## CaIn (Pm-3m), geometry optimized at the r²SCAN level
DFT-PBEsol results
remark: the lattice has imaginary phonons at 295 K in one or more functionals
ρ₀λ figure of merit in the constant-mean-free-path approximation: 12.2 ×10⁻¹⁶ Ω m²

## Mg3Pt (P6_3/mmc), geometry optimized at the r²SCAN level
DFT-PBEsol results
ρλ along the a axis at constant λ: 11.2 ×10⁻¹⁶ Ω m²
resistivity–mean free path product for transport along c, constant-λ approximation: 10.5 ×10⁻¹⁶ Ω m²
ρλ product (constant mean free path, from the direction-averaged conductivity): 11.0 ×10⁻¹⁶ Ω m²

## Y2Pd2In (P4/mbm), r2SCAN structure
DFT-HSE06 results
ρλ along the a axis at constant λ: 29.7 ×10⁻¹⁶ Ω m²
resistivity–mean free path product for transport along c, constant-λ approximation: 15.6 ×10⁻¹⁶ Ω m²
ρλ product (constant mean free path, from the direction-averaged conductivity): 22.9 ×10⁻¹⁶ Ω m²

## V3GeC (Cmcm), r2SCAN-optimized geometry with lattice parameters a < c < b
DFT-HSE06 results
ρλ along the a axis at constant λ: 23.8 ×10⁻¹⁶ Ω m²
ρ₀λ product along b (constant mean free path approximation): 20.1 ×10⁻¹⁶ Ω m²
resistivity–mean free path product for transport along c, constant-λ approximation: 10.0 ×10⁻¹⁶ Ω m²
ρλ product (constant mean free path, from the direction-averaged conductivity): 15.7 ×10⁻¹⁶ Ω m²

## Zr3O (P6_322), geometry optimized at the r²SCAN level
DFT-r2SCAN results
ρλ along the a axis at constant λ: 37.4 ×10⁻¹⁶ Ω m²
resistivity–mean free path product for transport along c, constant-λ approximation: 11.2 ×10⁻¹⁶ Ω m²
ρλ product (constant mean free path, from the direction-averaged conductivity): 21.0 ×10⁻¹⁶ Ω m²

## Pd5TlAs (P4/mmm), r2SCAN structure
DFT-HSE06 results
ρλ along the a axis at constant λ: 40.3 ×10⁻¹⁶ Ω m²
resistivity–mean free path product for transport along c, constant-λ approximation: 29.3 ×10⁻¹⁶ Ω m²
ρλ product (constant mean free path, from the direction-averaged conductivity): 35.8 ×10⁻¹⁶ Ω m²

## Nb7As4 (C2/m), relaxed using the r2SCAN functional, b the shortest axis and a the longest
DFT-HSE06 results
ρλ product (constant mean free path, from the direction-averaged conductivity): 22.7 ×10⁻¹⁶ Ω m²

## PtIn2 (Fm-3m), r2SCAN structure
DFT-r2SCAN results
ρ₀λ figure of merit in the constant-mean-free-path approximation: 9.52 ×10⁻¹⁶ Ω m²

## Sc3NiSi3 (C2/m), r2SCAN structure, axes b < a < c
LAK results
ρλ product (constant mean free path, from the direction-averaged conductivity): 24.5 ×10⁻¹⁶ Ω m²

## LaAuGe (P6_3mc), geometry optimized at the r²SCAN level
LAK results
ρλ along the a axis at constant λ: 73.7 ×10⁻¹⁶ Ω m²
resistivity–mean free path product for transport along c, constant-λ approximation: 195 ×10⁻¹⁶ Ω m²
ρλ product (constant mean free path, from the direction-averaged conductivity): 93.0 ×10⁻¹⁶ Ω m²

## Mg2Pb (Pnma), r2SCAN structure, axes b < a < c
DFT-r2SCAN results
ρλ along the a axis at constant λ: 28.3 ×10⁻¹⁶ Ω m²
ρ₀λ product along b (constant mean free path approximation): 25.0 ×10⁻¹⁶ Ω m²
resistivity–mean free path product for transport along c, constant-λ approximation: 36.5 ×10⁻¹⁶ Ω m²
ρλ product (constant mean free path, from the direction-averaged conductivity): 29.2 ×10⁻¹⁶ Ω m²

## YRh3Si2 (Imma), geometry optimized at the r²SCAN level, axis convention c < a < b
DFT-r2SCAN results
ρλ along the a axis at constant λ: 21.2 ×10⁻¹⁶ Ω m²
ρ₀λ product along b (constant mean free path approximation): 60.6 ×10⁻¹⁶ Ω m²
resistivity–mean free path product for transport along c, constant-λ approximation: 61.9 ×10⁻¹⁶ Ω m²
ρλ product (constant mean free path, from the direction-averaged conductivity): 37.5 ×10⁻¹⁶ Ω m²